* a free-standing (001) film of 6 cation layers cut from polar orthorhombic (Pca21) Hf0.5Zr0.5O2, polar axis c, Hf and Zr in alternate planes, at -3% biaxial strain, with 1 × (OH⁻ added on the positive face and H⁺ added on the negative face) per 25 Å² cell: PBEsol on r2SCAN+rVV10 geometries (remark: not checked against measurements; sensitive to the arrangement of H) E_vac(P+ face) − E_vac(P− face) -0.62 eV
* unsupported 5-cation-layer (111) slab cleaved from ferroelectric o-HfO₂ (Pca21), c as the polar axis, 2 surface oxygen exchanged one-for-one for NH on each side per 45 Å² cell: LDA on r2SCAN+rVV10 geometries (remark: not checked against measurements; sensitive to the arrangement of H) E_vac(P+ face) − E_vac(P− face) -1.40 eV